Computed values

- non-crystalline InGaZnO4, Zn atom (bonded to 5 O at 1.99 to 2.21 Å), pristine, quenched model 5: DFT (r2SCAN) (remark: such values missed their lab check; a learned potential made the glass) ⁶⁷Zn quadrupole coupling constant (C_Q) 19.3 MHz, asymmetry parameter of the nuclear quadrupole interaction 0.25
- In-Zn-O in the amorphous phase (In:Zn at. ratio 1:3), Zn atom (bonded to 4 O; 3.62 Å from the defect) at an O vacancy (charge 0; the missing O was bonded to 2 In and 2 Zn; nearest metals In at 1.4 Å, Zn at 2.1 Å, In at 2.7 Å, Zn at 3.2 Å and Zn at 3.3 Å): HSE06 on r2SCAN geometries (remark: such values missed their lab check; a learned potential made the glass; includes a lasting rearrangement of the glass) ⁶⁷Zn quadrupole coupling constant (C_Q) 17.0 MHz
- In-Zn-O in the amorphous phase (In:Zn at. ratio 1:5), Zn atom (bonded to 4 O; 3.83 Å from the defect) at an O vacancy (charge +2; the missing O was bonded to 4 Zn; nearest metals Zn at 2.1 Å, Zn at 2.5 Å, Zn at 2.6 Å, Zn at 2.7 Å and Zn at 3.7 Å): LAK on r2SCAN geometries (remark: such values missed their lab check; a learned potential made the glass; includes a lasting rearrangement of the glass) ⁶⁷Zn quadrupole coupling constant (C_Q) -18.3 MHz